[r²SCAN] Cs2Tl7F9 [R3]: crystallographic density D_x = 7.25 g/cm^3, decomposition energy ΔE_d (compound minus competing phases) = 41 meV atom⁻¹, cohesive energy per atom = 3.39 eV per atom
[GGA-PBE] U2BC [#12]: crystallographic density D_x = 15.07 g/cm^3, decomposition energy ΔE_d (compound minus competing phases) = 91 meV atom⁻¹, cohesive energy per atom = 6.91 eV per atom, DOS at E_F = 1.54 per eV per atom